With rev-vdW-DF2, we obtain for the band of the twist of SiH2 bonded to C and Si (mixed with the rock of CH3 bonded to Si; one mode per cell) at the reacting site after the step SiH3CH3(g) → SiH2CH3* + H* (at an adatom and the nearest rest atom (bare Si and bare Si)) on clean Si(111)-2×2 with adatoms (1.5 nm² supercell) (remark: not checked against measurements; the product may have lower forms) an infrared intensity (per cell, field normal to the surface) of 0.0 km/mol.
With ωB97M-V//ωB97X-D3(BJ), we obtain for the gas-phase dissociation AlMe(tBu)⁺ → Al(tBu)⁺ + CH3 (remark: not checked against measurements) a dissociation energy at 0 K of 2.85 eV.
Calculations on the reaction AlH2(Me-amd)* → AlH(Me-amd)* + H* on Al-terminated θ-CuAl2(001) (Me-amd: N,N'-dimethylacetamidinate) with rev-vdW-DF2 (remark: this method missed its lab check) yield an activation barrier from the adsorbed reactant of 0.67 eV and an energy of the transition state relative to the gas-phase reactant of -1.50 eV.
Calculations on the band of the Si-O stretch of O bonded to Hf and Si (mixed with the antisymmetric Hf-O stretch of O bonded to Hf and Si; Si-O stretch of OH bonded to Si; the lower in wavenumber of 2 such; one mode per cell) at the reacting site after the step O-H* + O-HfCl3* → (O)2HfCl2* + HCl (earlier: HfCl4 binds at O-H and loses Cl as HCl) on a-SiO2 surface at a coverage of 4.1 OH/nm² (1.5 nm² supercell) with PBEsol (remark: not checked against measurements; one small patch, and a learned potential made the glass; the product may have lower forms; rough, from few k-points) yield an infrared intensity (per cell, summed over both in-plane directions) of 770 km/mol.
Calculations on Zn_Ga in wurtzite GaN (charge -1, atom: N with 3 Ga at 1.91 to 1.92 Å and 1 Zn at 2.02 Å, 2.0 Å from the defect) with HSE06 ΔSCF on r2SCAN geometries (remark: such values missed their lab check) yield a core-level N 1s binding-energy shift (relative to the perfect crystal) of -0.90 eV.
Calculations on a surface Ti atom (bonded to 8 Si, and to N of the adsorbate; 0.1 Å above the adsorbate-free surface's top heavy atom) beside intact adsorbed HNMe2 on bare C54-TiSi2(001) (coverage 0.64 per nm²) with r2SCAN ΔSCF on r2SCAN+rVV10 geometries (remark: its lab check passed, but had no case like this; the thin slab distorts; the surface is metastable, as it has a lower form) yield a core-level Ti 2p3/2 binding-energy shift (relative to the substrate's own line) of 0.70 eV, an initial-state part of the Ti 2p3/2 shift (relative to the substrate's own line) of 1.06 eV and a final-state (screening) part of the Ti 2p3/2 shift (relative to the substrate's own line) of -0.36 eV.
Calculations on the reaction Ru(CO)4* → Ru(CO)3* + CO* on Al-terminated RuAl(100) precovered with 3.7 C2H5 per nm² (1.07 nm² surface supercell) with rev-vdW-DF2 (remark: this method missed its lab check on clean surfaces' barriers; the layer rearranges into a higher form than its reference, and a lower one may exist) yield an energy of the transition state relative to the gas-phase reactant of -2.25 eV and an energy of the transition state less that on the clean surface, both relative to the gas of 0.80 eV.
With scalar-relativistic PBE0, we obtain for an isolated pair of neutral Hf and Ir atoms (lowest electronic state found, head-on collision, by centre-of-mass energy) (remark: not checked against measurements; lacks spin-orbit coupling, which matters here) a distance of closest approach (at 1 eV) of 1.694 Å, a distance of closest approach (at 3 eV) of 1.655 Å, a distance of closest approach (at 10 eV) of 1.557 Å, a distance of closest approach (at 30 eV) of 1.407 Å and a distance of closest approach (at 100 eV) of 1.193 Å.
With ωB97M-V//ωB97X-D3(BJ), we obtain for the gas-phase dissociation Ru(acac)2(CO)⁺ → Ru(acac)2⁺ + CO (acac: acetylacetonato) (remark: not checked against measurements) a dissociation energy at 0 K of 1.12 eV.
Calculations on CHCHO(ads) → HCO(ads) + CH(ads) on Ir(111) with rev-vdW-DF2 (remark: this method missed its lab check) yield an activation barrier from the adsorbed reactant of 0.60 eV.
With ωB97M-V//ωB97X-D3(BJ), we obtain for the gas-phase dissociative ionization e⁻ + BCl(NMe2)2 → BCl(NMe2) + NMe2⁺ + 2 e⁻ (remark: not checked against measurements; a ground state's spin is unsure; the ion is taken intact, though it has a lower isomer) a thermochemical threshold energy at 0 K of 13.65 eV.
Calculations on the reaction Ti-O + H2O → Ti-OH + H-O of one molecule with one Ti-O bond in SrTiO3 in the amorphous state (attack on Ti with 5 O ligands, at one bond of length 1.8 Å selected for a low TS, leaving O attached to 1 Ti and 3 Sr at 100°, 100° and 106° relative to the bond) with r2SCAN+rVV10 (remark: a learned potential made the glass; other bonds change too) yield a zero-point correction to the energy of the molecule beside the bond before it reacts (relative to the free gas and the empty glass) of 0.10 eV.
Calculations on the H-H pair (interstitial H) in Al in Fm-3m (108-site supercell, 2.79 Å apart, sharing 1 host neighbour, each H beside 4 Al) with r2SCAN (remark: not checked against measurements) yield a binding energy (positive if they attract) of -0.027 eV.
Calculations on the reaction Zn(GeH3)Cl(g) + e⁻ → ZnCl(g) + GeH3⁺(g) + 2e⁻ with ωB97M-V//ωB97X-D3(BJ) (remark: not checked against measurements) yield a thermochemical threshold energy at 0 K of 10.86 eV.
With HSE06 on r2SCAN geometries, we obtain for a Ga atom (bonded to 4 O; 2.21 Å from the defect) at interstitial H (charge -1; as H on metal; nearest metals Zn at 1.7 Å, Zn at 1.8 Å, Ga at 2.2 Å, Zn at 2.9 Å and Zn at 3.1 Å) in amorphous In-Ga-Zn oxide (In:Ga:Zn = 1:1:2) (remark: such values missed their lab check; a learned potential made the glass; usually not the lowest form at this charge; includes a lasting rearrangement of the glass; the sign means little, as η is near 1) a quadrupole coupling C_Q of ⁷¹Ga of -23.2 MHz.
With scalar-relativistic PBE0, we obtain for an isolated pair of neutral Co and As atoms (lowest electronic state found, relative to the separate atoms) (remark: not checked against measurements) an interaction energy (0.25 Å apart) of 9238.6 eV, an interaction energy (0.3 Å apart) of 6041.9 eV, an interaction energy (0.35 Å apart) of 4097.7 eV, an interaction energy (0.4 Å apart) of 2763.2 eV, an interaction energy (0.45 Å apart) of 1925.6 eV and an interaction energy (0.5 Å apart) of 1388.6 eV.
Calculations on an O atom (bonded to 2 In and 2 Zn at 1.95 to 2.21 Å) in InGaZnO4 in a low-density amorphous state at 5.24 g/cm³ (quenched sample no. 4, free of defects) with HSE06 on r2SCAN geometries (remark: such values missed their lab check; a learned potential made the glass) yield a quadrupole coupling C_Q of ¹⁷O of -2.22 MHz.
Calculations on an ordered monolayer of the phosphonic acid C18H39O3P (R-PO(OH)2 → RPO3H* + H*, R = octadecyl, H* on a surface anion) on clean monoclinic WO3(001) with optB88-vdW on rev-vdW-DF2 geometries (remark: this kind of calculation missed its lab check; at one density or more, protons moved, so the layer isn't quite the equation's product) yield a packing density with the lowest energy per molecule (out of 1.84 and 3.69) of 3.69 molecules/nm².
With PBE0-D3(BJ), we obtain for the gas-phase reaction HN(CH3)2 → CH3NHCH2 + H (remark: not checked against measurements) a reaction enthalpy at 298 K of 368.1 kJ/mol and a reaction entropy at 298 K and 1 bar of 126 J/(mol K).
With PBEsol, we obtain for aluminum-doped Hf0.5Zr0.5O2 in the polar Pca2_1 phase, Al on 6.25% of cation sites with compensating V_O on 1.56% of O sites (σ = 0, Hf15Zr15Al2O63 SQS (one configuration), homogeneous P reversal through P4_2/nmc) (remark: the same calculation in r2SCAN+rVV10 missed its lab check; the tetragonal structure is distorted; real films switch at far lower fields) an intrinsic coercive field from the path's steepest slope (forward) of 9.5 MV/cm and an intrinsic coercive field from the path's steepest slope (backward) of 5.8 MV/cm.
With RPBE//rev-vdW-DF2, we obtain for CH2NH(a) → CH2N(a) + H(a) on the Ru(0001) facet (remark: not checked against measurements) a reaction energy (each species adsorbed separately) of -0.59 eV.
Calculations on Si–O bond cleavage in the silicon oxynitride cluster model SiF3-OSi(NH2)3 by OH⁻ in aqueous solution (1 M etchant, 3 more waters treated explicitly, associative channel) with r2SCAN-D4/SMD//B3LYP-D4 (remark: this method missed its lab check) yield a Gibbs energy barrier at 25 °C (largest rise from the reactants or any minimum reached first) of 53.5 kJ/mol and a log10 of the Eyring rate per bond in s⁻¹ (25 °C, 1 mol/L of etchant) of 3.4.
With r2SCAN ΔSCF on HSE06 geometries, we obtain for a Si atom (bonded to 4 O at 1.59 to 1.65 Å; 3.5 Å from the defect's centre; 2.2 Å into the amorphous SiO2 from the interface) at an O vacancy (charge 0; 1.2 Å into the amorphous Al2O3 from the interface) in a stack of all-amorphous Al2O3-on-SiO2 stack (remark: atoms' shifts narrowly missed their lab check; one small model of the interface; the frozen core made Si's shifts 12% too large in test molecules) a core-level Si 2p binding-energy shift (relative to the mean line inside the amorphous SiO2 without the defect) of -0.55 eV.
Calculations on wurtzite GaN alloyed with Gd at 33.3% of the cation sites ((0001) film, +1% biaxial strain, one Ga32Gd16N48 SQS) with PBEsol (remark: the same calculation in r2SCAN+rVV10 missed its lab check) yield an optical permittivity perpendicular to c of 6.89 and an optical permittivity along c of 6.93.